Compound & Symmetry & Case & Method & Total magnetic moment per cell [μ_B] & Largest local spin magnetic moment μ_spin [μ_B] \\
\hline
OsCs2Cl6 & Fm-3m & point defect v_Os^0, simulation box of 36 atoms & HSE & 8 & 2.218 \\
Ge2AlTaO6 & - & point defect Cu_Ge in a sheet, sublattice concentration 1/6 & TASK & 1 & 0.547 \\